Computed values

Ga₂PdY (#63), relaxed using the r2SCAN functional, a the shortest axis and b the longest | DFT-PBEsol | ballistic conductance per unit area across the (111) plane: 0.495 ×10¹⁵ S/m²
BH₃ adsorbed on the clean m-HfO₂(1̄11) surface, molecular adsorbate, areal density 0.76 nm⁻² | HSE06-D3//r2SCAN+rVV10 (remark: not checked against measurements) | Ead referenced to 0.5 B₂H₆: -1.39 eV
gas-phase dissociative electron attachment e⁻ + InMe2(CH2tBu) → InMe2 + CH2tBu⁻ | PBE0-D3(BJ)//ωB97X-D3(BJ) (remark: not checked against measurements) | 0 K thermochemical limit for the reaction: 2.52 eV
gas-phase dissociation GaH(OEt)⁺ → GaH⁺ + OEt | ωB97M-V//ωB97X-D3(BJ) (remark: not checked against measurements; a structure keeps a stray imaginary mode) | dissociation energy at 0 K: 3.76 eV
gaseous SiF⁻, triplet, anion of: fluorosilylidyne radical | B2GP-PLYP-D3(BJ)//ωB97X-D3(BJ) (remark: the singlet is spin-contaminated, so the true gap is probably about twice this) | S–T gap E_singlet − E_triplet (without ZPVE): 0.21 eV
Ni(CO)₄ on the Ni/Si-terminated NiSi(010) surface (b < a < c setting) | RPBE//rev-vdW-DF2 (remark: the same calculation in rev-vdW-DF2 missed its lab check) | surface binding energy of the adsorbate, Eb (negative if bound): 0.01 eV | formation energy relative to Ni(s), CH₄(g), H₂O(g) and H₂(g): 8.23 eV
low-density a-InGaZnO₄ (4.75 g/cm³) with interstitial H, S7 (168-atom structural model) | r2SCAN + transition-state theory (remark: a learned potential made the glass; the activation energy is too high, to judge by measurements) | Ea of defect diffusion in charge state +1, 100–400 °C: 1.52 eV | log10 of the frequency factor D0 for diffusion in cm²/s, charge +1, 100–400 °C: -1.0
dissociation of adsorbed MoBr₂ into adsorbed MoBr and Br on B-precovered Mo(110) (23.2 B atoms per nm²), 1.12 nm² surface supercell | rev-vdW-DF2 (remark: this method missed its lab check on clean surfaces' barriers; no saddle, as the path falls straight to the products) | top of the proposed energy profile, referenced to the adsorbed reactant: 0.00 eV | energy of the highest point on the proposed reaction path with respect to the isolated adsorbed products: 0.41 eV
decomposition of chemisorbed or physisorbed AlClI₂ to surface-bound AlI₂ and Cl on Al/Rh-terminated RhAl(110) | RPBE//rev-vdW-DF2 (remark: a pose with a barely broken bond is lower; the saddle has no imaginary mode on a rigid slab) | forward activation barrier from the adsorbed reactant: 0.11 eV
dried a-SiO₂ slab with a free OH coverage of 1.4 nm⁻² and strained Si exposed at the surface, C atom (in C3H5O2; bonded to 3 H and C) of reacted EtCOOH (split into C3H5O2 (on Si) and H (on O)), adsorbed at a surface density of 0.69 × 10¹⁴ per cm² | r2SCAN+rVV10 (remark: one small patch, and a learned potential made the glass; the surface is metastable, as it has a lower form; other products may be lower) | d(C–H): 1.09 Å | carbon–carbon bond length: 1.53 Å | height above the topmost non-hydrogen atom of the adsorbate-free surface: 3.4 Å
AlMe2Cl adsorbed on β-Si3N4(0001) with 6.0 Si-H and 6.0 NH per nm², molecular adsorbate, areal density 0.67 nm⁻² | RPBE-D3//r2SCAN+rVV10 (remark: not checked against measurements; counts from the monomer, though the vapour can be largely dimers) | adsorption energy, negative when adsorption is favourable: -1.06 eV
boron phosphide (#216), perfect dislocation of 60° character, Burgers vector 1/2⟨110⟩, line along ⟨110⟩, glide plane (111), core structure: glide set, with a 5/7 ring and a single period, dipole array with cores 16 Å apart | HSE06 on r2SCAN geometries (remark: this method missed its lab check; the cell has little or no gap, so it may not be converged; an electronic state is unsure; bands overlap or are partly filled) | highest occupied level relative to the bulk VBM, over both cores (bulk band gap 1.96 eV): 0.95 eV | E_LUMO − E_VBM(bulk), lowest over both cores (bulk Eg = 1.96 eV): 0.95 eV
bare Pt(111), inhibitor layer of pyridine (bound by pyridine → C5H4N* + ½ H2), 1.67 nm² cell | r2SCAN+rVV10 (remark: this method missed its lab check on layers' densities and losses) | mean reaction energy of the molecules added between 3.6 and 4.2 per nm²: -1.02 eV | mean reaction energy of the molecules added between 4.2 and 4.8 per nm²: -0.31 eV
electron-induced heterolytic dissociation Rh(C₂H₄)(CO) → Rh(C₂H₄)⁻ + CO⁺ in the gas phase | r2SCAN-D4//ωB97X-D3(BJ) (remark: not checked against measurements) | 0 K thermochemical limit for the reaction: 15.29 eV
gaseous MnH(CO)5, name: pentacarbonylhydridomanganese | ωB97M-V//ωB97X-D3(BJ) | Mn 3d character of the orbital vacated on vertical ionization: 75 % | O 2p character of the orbital vacated on vertical ionization: 14 % | C 2p character of the orbital vacated on vertical ionization: 10 % | r.m.s. radius of the orbital that loses an electron on vertical ionisation: 1.4 Å
La₃N₆Nb₂ (#139), r2SCAN-optimized geometry | LAK | average carrier speed at the Fermi level: 6.07 ×10⁵ m/s